With optB88-vdW, we obtain for 3R-CaSi2 [R-3m, rhombohedral] (at p = 4 GPa) (remark: doubtful) an in-plane Drude plasma frequency of 1.949 eV.